Computed values

1. orthorhombic FeMg₅Cd [Ama2, orthorhombic]: SevenNet-l3i5 (machine-learned potential) (remark: not the ground state) formation energy 0.1 eV per atom
2. tetragonal ScPt₅As [P4/mmm, tetragonal]: GGA-PBEsol formation energy -0.8 eV per atom